Sc2ZrNiAu2Al3 [Amm2]
functional: DFT-r2SCAN
stiffness matrix element C44: 52.9 GPa
stiffness matrix element C55: 84.2 GPa
stiffness matrix element C66: 86.4 GPa

HfTiN2 [R-3m]
functional: DFT-r2SCAN
stiffness matrix element C11: 498 GPa
stiffness matrix element C12: 147 GPa
stiffness matrix element C13: 175 GPa
stiffness matrix element C33: 480 GPa
stiffness matrix element C44: 203 GPa
stiffness matrix element C14: 33.7 GPa

Cu3Ag [C2/m]
functional: DFT-r2SCAN
stiffness matrix element C46: -8.2 GPa

Ni2RhS4 [P-1]
functional: DFT-r2SCAN
stiffness matrix element C24: -11.9 GPa
stiffness matrix element C25: -1.7 GPa
stiffness matrix element C26: -19.0 GPa
stiffness matrix element C34: -13.2 GPa
stiffness matrix element C35: 22.8 GPa
stiffness matrix element C36: -3.4 GPa

SrCoF5 [C2/c]
functional: r²SCAN+U
stiffness matrix element C46: -11.3 GPa

TiNi2Cu [Pmmn]
functional: DFT-r2SCAN
stiffness matrix element C44: 70.6 GPa
stiffness matrix element C55: 47.7 GPa
stiffness matrix element C66: 59.0 GPa

NiGaCrO4 [Imma]
functional: r²SCAN+U
stiffness matrix element C11: 336 GPa
stiffness matrix element C12: 137 GPa
stiffness matrix element C13: 169 GPa
stiffness matrix element C22: 342 GPa
stiffness matrix element C23: 161 GPa
stiffness matrix element C33: 309 GPa

Zr3Ni [Cmcm]
functional: DFT-r2SCAN
stiffness matrix element C11: 173 GPa
stiffness matrix element C12: 68.2 GPa
stiffness matrix element C13: 87.1 GPa
stiffness matrix element C22: 141 GPa
stiffness matrix element C23: 92.3 GPa
stiffness matrix element C33: 156 GPa

Zr4NiSi4 [C2/m]
functional: DFT-r2SCAN
stiffness matrix element C11: 343 GPa
stiffness matrix element C12: 84.9 GPa
stiffness matrix element C13: 60.3 GPa
stiffness matrix element C22: 259 GPa
stiffness matrix element C23: 110 GPa
stiffness matrix element C33: 300 GPa

Ba3In2As4 [Pnnm]
functional: r²SCAN+rVV10
stiffness matrix element C44: 40.6 GPa
stiffness matrix element C55: 28.0 GPa
stiffness matrix element C66: 20.3 GPa

Sr2Au3Ga [Pmm2]
functional: DFT-r2SCAN
stiffness matrix element C44: 14.4 GPa
stiffness matrix element C55: 20.8 GPa
stiffness matrix element C66: 21.9 GPa

Sr2Au3Sn [Pmm2]
functional: DFT-r2SCAN
stiffness matrix element C44: 15.9 GPa
stiffness matrix element C55: 25.5 GPa
stiffness matrix element C66: 22.1 GPa